{"formula": "amorphous In₂O₃-ZnO-Ga₂O₃-SnO₂ (26 mol% ZnO, 11.4 mol% SnO₂ and 8.9 mol% Ga₂O₃, balance In₂O₃)", "xc": "r²SCAN+rVV10", "remark": "a learned potential made the glass", "phonon heat capacity Cv(500 K) in the harmonic approximation [J/g·K]": 0.444, "phonon heat capacity Cv(600 K) in the harmonic approximation [J/g·K]": 0.456}